First-principles data

CaMo2O4 in Cmcm, neutral Ca vacancy, 42-atom cell, from the pure elements by r2SCAN meta-GGA -> E_form 3.03 eV
rhombohedral AuIn2Sn2Sb (gold indium tin antimonide) in R-3m, Sn_i (q = 0), relative to the pure elements, supercell of 24 atoms by DFT (PBEsol) (remark: doubtful: the cells may differ in a second way, such as a distortion that only some of them made, so their differences needn't come from the stated change) -> E_form 0.18 eV
Mg2Cu3Ge in R-3m, neutral B interstitial, 24-atom cell, from the pure elements by r2SCAN meta-GGA -> E_form 2.62 eV
orthorhombic Y3ScO6 (yttrium scandium oxide) in Cmc21, Y_Sc (q = 0), relative to the pure elements, supercell of 40 atoms by r²SCAN+D3(BJ) (remark: doubtful: it includes the strain energy of another functional's geometry) -> E_form 0.38 eV